We ran the Bethe-Salpeter equation (on r2SCAN's bands) on tetragonal scheelite BiVO4 and found that its binding energy of the lowest singlet exciton by the Bethe-Salpeter equation is 0.317 eV, its height of the first bright exciton above the lowest singlet is 0.000 meV, its total oscillator strength of the first bright exciton is 4.32 per nm³, its best-polarised oscillator strength of the first bright exciton is 6.5 per nm³ and its height of the lowest singlet exciton above the lowest triplet is 56.4 meV.
When Li6NCl3 [Fm-3m, cubic] is calculated with the Bethe-Salpeter equation (on r2SCAN's bands), the binding energy of the lowest singlet exciton by the Bethe-Salpeter equation is 0.647 eV, the height of the first bright exciton above the lowest singlet is 0.000 meV and the total oscillator strength of the first bright exciton is 2.01 per nm³.
When matlockite PbClF is calculated with the Bethe-Salpeter equation (on r2SCAN's bands), the binding energy of the lowest singlet exciton by the Bethe-Salpeter equation is 0.283 eV.
We ran the Bethe-Salpeter equation (on r2SCAN's bands) on CsTaB2O6 [Pmn21, orthorhombic] (gap: G0W0) and found that its binding energy of the lowest singlet exciton by the Bethe-Salpeter equation is 0.951 eV, its height of the first bright exciton above the lowest singlet is 200 meV, its separation of the lowest singlet from the first that isn't dark is 23 meV, its total oscillator strength of the first bright exciton is 0.32 per nm³, its best-polarised oscillator strength of the first bright exciton is 1.0 per nm³ and its height of the lowest singlet exciton above the lowest triplet is 237.3 meV.
When Ba2HfSbO6 [R3m, rhombohedral] (gap: G0W0) is calculated with the Bethe-Salpeter equation (on r2SCAN's bands), the binding energy of the lowest singlet exciton by the Bethe-Salpeter equation is 0.497 eV, the height of the first bright exciton above the lowest singlet is 0.000 meV, the separation of the lowest singlet from the first that isn't dark is 0.000 meV, the total oscillator strength of the first bright exciton is 1.72 per nm³, the best-polarised oscillator strength of the first bright exciton is 2.6 per nm³ and the height of the lowest singlet exciton above the lowest triplet is 244.1 meV.
We ran the Bethe-Salpeter equation (on r2SCAN's bands) on Zr2HS3Br3 [P1, triclinic] and found that its binding energy of the lowest singlet exciton by the Bethe-Salpeter equation is 1.064 eV, its height of the first bright exciton above the lowest singlet is 320 meV, its total oscillator strength of the first bright exciton is 0.14 per nm³, its best-polarised oscillator strength of the first bright exciton is 0.4 per nm³ and its height of the lowest singlet exciton above the lowest triplet is 139.6 meV.
We ran the Bethe-Salpeter equation (on r2SCAN's bands) on Rb2CuRhF6 [Fm-3m, cubic] and found that its binding energy of the lowest singlet exciton by the Bethe-Salpeter equation is 0.234 eV, its height of the first bright exciton above the lowest singlet is 51 meV, its total oscillator strength of the first bright exciton is 6.75 per nm³ and its height of the lowest singlet exciton above the lowest triplet is 142.4 meV.
When Li2MgO2 [P-3m1, trigonal] (gap: G0W0) is calculated with the Bethe-Salpeter equation (on r2SCAN's bands), the binding energy of the lowest singlet exciton by the Bethe-Salpeter equation is 0.795 eV, the height of the first bright exciton above the lowest singlet is 0.000 meV, the total oscillator strength of the first bright exciton is 2.84 per nm³, the best-polarised oscillator strength of the first bright exciton is 8.5 per nm³ and the height of the lowest singlet exciton above the lowest triplet is 179.3 meV.